First-principles data

When the aqueous cleavage of the Sn-O bond of Sn(OH)3-OSn(OH)3 (a cluster model of SnO2) by oxalic acid (3 further explicit waters, etchant at 1 mol/L, a path on which the metal first binds the new group) is calculated with PBE0-D3(BJ)/SMD//B3LYP-D4 (remark: this method missed its lab check; the change with temperature is unreliable; rough, as its top isn't a saddle; the metal has fewer neighbors than in many solids, so may react far more easily than its film; the metal may hold too few waters; ωB97M-V's barriers on metals are below measured ones; forms with a further bridge, which can be much lower, were left out), the log10 of the Eyring rate constant per bond (s⁻¹) at 80 °C and 1 M etchant is 4.9.
When the H3PO4-promoted aqueous-phase hydrolysis of the Si-N linkage in the Si(CH3)2(NH2)-NHSiH3 cluster representing SiCN (3 further explicit waters, etchant at 1 mol/L, associative path) is calculated with ωB97M-V/C-PCM//B3LYP-D4 (remark: this method missed its lab check; the change with temperature is unreliable; ωB97M-V's Si-N barriers are far below those from measured etch rates), the log10 of the Eyring rate constant per bond (s⁻¹) at 80 °C and 1 M etchant is 4.8 and the log10 of the Eyring rate constant per bond (s⁻¹) at 160 °C and 1 M etchant is 4.3.
When the Si–C cleavage reaction Si(OSiH3)3–CH3 + OH⁻ + N(CH3)4⁺ in water (cluster model of low-κ OSG) (3 further explicit waters, etchant at 1 mol/L, its parts already together, associative path) is calculated with r2SCAN-D4/SMD//B3LYP-D4 (remark: this method missed its lab check; the change with temperature is unreliable), the log10(k_Eyring/s⁻¹) per bond at 80 °C with 1 mol/L pre-associated etchant is -7.8.
We ran LC-ωPBE-D3(BJ)/SMD//B3LYP-D4 on the GeH(GeH3)2-H + HO2⁻ reaction (aqueous Ge–H oxidation, Ge cluster model) (4 further explicit waters, etchant at 1 mol/L, one-step oxidation) (remark: this method missed its lab check; the change with temperature is unreliable; B3LYP-D4 and ωB97M-V disagree, so the saddle may be misplaced; ωB97M-V's barriers for Ge and SiGe are far above those from measured etch rates) and found that its log10 of the Eyring rate constant per bond (s⁻¹) at 80 °C and 1 M etchant is -11.2.
We ran DLPNO-CCSD(T)/CBS//B3LYP-D4 plus ωB97M-V/SMD solvation on the Si–H bond-breaking reaction of SiHF2-H with HF in water (3 further explicit waters, etchant at 1 mol/L, associative path) (remark: this method missed its lab check; the change with temperature is unreliable) and found that its log10 of the Eyring rate constant per bond (s⁻¹) at 80 °C and 1 M etchant is 2.7.
We ran PBE0-D3(BJ)/SMD//B3LYP-D4 on acid hydrolysis of the In–O bond in the In2O3 cluster model InF2(H2O)-OIn(OH)2(H2O) by aqueous H3O⁺ (3 further explicit waters, etchant at 1 mol/L, hydrolysis) (remark: this method missed its lab check; the change with temperature is unreliable; the metal has fewer neighbors than in many solids, so may react far more easily than its film; the metal may hold too few waters; ωB97M-V's barriers on metals are below measured ones; forms with a further bridge, which can be much lower, were left out) and found that its log10 of the Eyring rate constant per bond (s⁻¹) at 80 °C and 1 M etchant is 6.2 and its log10 of the Eyring rate constant per bond (s⁻¹) at 160 °C and 1 M etchant is 7.3.
When the aqueous cleavage of the Si-N bond of Si(OH)3-N(SiH3)2 (a cluster model of silicon nitride) by HO2⁻ (keeping its O-O bond) (3 further explicit waters, etchant at 1 mol/L, associative path) is calculated with PBE0-D3(BJ)/SMD//B3LYP-D4 (remark: this method missed its lab check; the change with temperature is unreliable; ωB97M-V's Si-N barriers are far below those from measured etch rates), the log10 of the Eyring rate constant per bond (s⁻¹) at 80 °C and 1 M etchant is 1.3.
When the aqueous cleavage of the Si-O bond of SiF3-OB(OH)3⁻ (a cluster model of borosilicate glass) by water (helped by H3PO4) (3 further explicit waters, etchant at 1 mol/L, associative path) is calculated with LC-ωPBE-D3(BJ)/SMD//B3LYP-D4 (remark: this method missed its lab check; the change with temperature is unreliable), the log10 of the Eyring rate constant per bond (s⁻¹) at 80 °C and 1 M etchant is 7.3 and the log10 of the Eyring rate constant per bond (s⁻¹) at 160 °C and 1 M etchant is 6.2.
We ran DLPNO-CCSD(T)/CBS//B3LYP-D4 plus ωB97M-V/SMD solvation on the Si-Sn bond-breaking step in wet etching of SiGeSn (modeled by the SiH2(OH)-SnH3 cluster) by liquid water (3 further explicit waters, in pure water, direct path with no adduct) (remark: this method missed its lab check; the change with temperature is unreliable) and found that its log10 of the Eyring rate constant per bond (s⁻¹) in pure water at 80 °C is 1.9 and its log10 of the Eyring rate constant per bond (s⁻¹) in pure water at 160 °C is 2.5.
We ran ωB97M-V/C-PCM//B3LYP-D4 on Ge–O bond cleavage in Ge(OH)3-OSiH3 (a cluster model of SiGe oxide) by HF and H3O⁺ in aqueous solution (3 further explicit waters, etchant at 1 mol/L, its parts already together, associative path) (remark: this method missed its lab check; the change with temperature is unreliable) and found that its log10(k_Eyring/s⁻¹) per bond at 80 °C with 1 mol/L pre-associated etchant is 4.5.
When acid hydrolysis of the Ga–P bond in the GaP cluster model Ga(OH)2(H2O)-PH2 by aqueous H3O⁺ (2 further explicit waters, etchant at 1 mol/L, hydrolysis) is calculated with r2SCAN-D4/SMD//B3LYP-D4 (remark: this method missed its lab check; the change with temperature is unreliable; the metal has fewer neighbors than in many solids, so may react far more easily than its film; the metal may hold too few waters; ωB97M-V's barriers on metals are below measured ones), the log10 of the Eyring rate constant per bond (s⁻¹) at 80 °C and 1 M etchant is 4.6 and the log10 of the Eyring rate constant per bond (s⁻¹) at 160 °C and 1 M etchant is 6.1.
We ran ωB97M-V/C-PCM//B3LYP-D4 on OH⁻-induced Ge–Ge cleavage of Ge(OH)3-GeH3 in water (cluster model for Ge) (3 further explicit waters, etchant at 1 mol/L, associative path) (remark: this method missed its lab check; the change with temperature is unreliable; ωB97M-V's barriers for Ge and SiGe are far above those from measured etch rates) and found that its log10 of the Eyring rate constant per bond (s⁻¹) at 80 °C and 1 M etchant is 2.3.
We ran LC-ωPBE-D3(BJ)/SMD//B3LYP-D4 on the aqueous cleavage of the Si-O bond of SiF3-OSi(OH)3 (a cluster model of SiO2) by H3PO4 (3 further explicit waters, etchant at 1 mol/L, associative path) (remark: this method missed its lab check; the change with temperature is unreliable) and found that its log10 of the Eyring rate constant per bond (s⁻¹) at 80 °C and 1 M etchant is 4.7 and its log10 of the Eyring rate constant per bond (s⁻¹) at 160 °C and 1 M etchant is 3.9.
When Ge–Ge bond cleavage in Ge(GeH3)(OH)2-GeH3 (Ge cluster model) by H2O, assisted by HF, in aqueous solution (3 further explicit waters, etchant at 1 mol/L, direct path with no adduct) is calculated with ωB97M-V/C-PCM//B3LYP-D4 (remark: this method missed its lab check; the change with temperature is unreliable; ωB97M-V's barriers for Ge and SiGe are far above those from measured etch rates), the log10 of the Eyring rate constant per bond (s⁻¹) at 80 °C and 1 M etchant is -13.6.
We ran r2SCAN-D4/SMD//B3LYP-D4 on the oxidative attack of HOCl on the Ge–Si bond of the GeH2(SiH3)–SiH3 cluster model of SiGe in water (3 further explicit waters, etchant at 1 mol/L, one-step oxidation) (remark: this method missed its lab check; the change with temperature is unreliable; ωB97M-V's barriers for Ge and SiGe are far above those from measured etch rates) and found that its log10 of the Eyring rate constant per bond (s⁻¹) at 80 °C and 1 M etchant is 1.5.
When the cleavage of the Ge–H bond in the germanium cluster model GeH(GeH3)2–H by NH3 in aqueous solution (3 further explicit waters, etchant at 1 mol/L, direct path with no adduct) is calculated with r2SCAN-D4/SMD//B3LYP-D4 (remark: this method missed its lab check; the change with temperature is unreliable; ωB97M-V's barriers for Ge and SiGe are far above those from measured etch rates), the log10 of the Eyring rate constant per bond (s⁻¹) at 80 °C and 1 M etchant is -14.1.
When the aqueous-phase oxidation of Ge(SiH3)(OH)2-SiH3 (a cluster representing SiGe) at the Ge-Si bond by the HO2⁻ ion (6 further explicit waters, etchant at 1 mol/L, multistep oxidation) is calculated with ωB97M-V/C-PCM//B3LYP-D4 (remark: this method missed its lab check; the change with temperature is unreliable; ωB97M-V's barriers for Ge and SiGe are far above those from measured etch rates), the log10 of the Eyring rate constant per bond (s⁻¹) at 80 °C and 1 M etchant is 10.2.
When HCl-induced splitting of Zr(OH)3-OZr(OH)3 (ZrO2 model cluster) at its Zr–O bond under aqueous conditions (3 further explicit waters, etchant at 1 mol/L, its parts already together, a path on which the metal first binds the new group) is calculated with LC-ωPBE-D3(BJ)/SMD//B3LYP-D4 (remark: this method missed its lab check; the change with temperature is unreliable; the metal has fewer neighbors than in many solids, so may react far more easily than its film; the metal may hold too few waters; ωB97M-V's barriers on metals are below measured ones; forms with a further bridge, which can be much lower, were left out), the log10(k_Eyring/s⁻¹) per bond at 80 °C with 1 mol/L pre-associated etchant is 5.6.
We ran r2SCAN-D4/SMD//B3LYP-D4 on F⁻-induced Si-O bond rupture with NH4⁺ present in the Si(OSiH3)2F-OSiH3 cluster model of SiO2 in aqueous media (3 further explicit waters, etchant at 1 mol/L, its parts already together, associative path) (remark: this method missed its lab check; the change with temperature is unreliable) and found that its log10(k_Eyring/s⁻¹) per bond at 80 °C with 1 mol/L pre-associated etchant is 2.5.
When the aqueous cleavage of the B-N bond of B(OH)2-NHB(NH2)2 (a cluster model of boron nitride) by F⁻ (3 further explicit waters, etchant at 1 mol/L, associative path) is calculated with LC-ωPBE-D3(BJ)/SMD//B3LYP-D4 (remark: this method missed its lab check; the change with temperature is unreliable), the log10 of the Eyring rate constant per bond (s⁻¹) at 80 °C and 1 M etchant is -1.0.
When the aqueous cleavage of the Ge-Si bond of GeH3-SiH3 (a cluster model of SiGe) by HF (3 further explicit waters, etchant at 1 mol/L, direct path with no adduct) is calculated with ωB97M-V/C-PCM//B3LYP-D4 (remark: this method missed its lab check; the change with temperature is unreliable; ωB97M-V's barriers for Ge and SiGe are far above those from measured etch rates), the log10 of the Eyring rate constant per bond (s⁻¹) at 80 °C and 1 M etchant is -15.6.
We ran r2SCAN-D4/SMD//B3LYP-D4 on H3PO4-induced splitting of Ga(OH)2(H2O)-SbH2 (GaSb model cluster) at its Ga–Sb bond under aqueous conditions (3 further explicit waters, etchant at 1 mol/L, a path on which the metal first binds the new group) (remark: this method missed its lab check; the change with temperature is unreliable; the metal has fewer neighbors than in many solids, so may react far more easily than its film; the metal may hold too few waters; ωB97M-V's barriers on metals are below measured ones) and found that its log10 of the Eyring rate constant per bond (s⁻¹) at 80 °C and 1 M etchant is 1.1 and its log10 of the Eyring rate constant per bond (s⁻¹) at 160 °C and 1 M etchant is 3.2.
We ran ωB97M-V/C-PCM//B3LYP-D4 on the aqueous cleavage of the B-N bond of B(OH)2-NHBH2 (a cluster model of boron nitride) by HF (3 further explicit waters, etchant at 1 mol/L, associative path) (remark: this method missed its lab check; the change with temperature is unreliable) and found that its log10 of the Eyring rate constant per bond (s⁻¹) at 80 °C and 1 M etchant is 0.8.
We ran r2SCAN-D4/SMD//B3LYP-D4 on the aqueous cleavage of the Ge-O bond of Ge(OH)3-OSiH3 (a cluster model of SiGe's oxide) by acetic acid (3 further explicit waters, etchant at 1 mol/L, associative path) (remark: this method missed its lab check; the change with temperature is unreliable) and found that its log10 of the Eyring rate constant per bond (s⁻¹) at 80 °C and 1 M etchant is 4.4.